Computed values

We ran r²SCAN on PbBiSbO6 [P-31c] and found that its O 2p orbital occupancy per atom is 5.0 and its DOS-weighted average of E − E_VBM over occupied O 2p states is -2.81 eV.